First-principles data

At the LAK on r2SCAN geometries level, 4H-SiC (P63mc) at a substitutional B doping level of 3.8×10²⁰/cm³ (0.781% of Si lattice sites) (neutral impurity under periodic boundary conditions, hexagonal-layer site surrounded by 4 C, site-symmetry group 3m, cell held at the undoped r2SCAN lattice, without spin-orbit coupling) (remark: not checked against measurements; another form is close in energy, and other methods may prefer it) shows an energy difference between the valence band edge and the Fermi level (E<sub>v</sub> − E<sub>F</sub>) of 0.078 eV and a depth of the Fermi level below the CBM of 3.028 eV.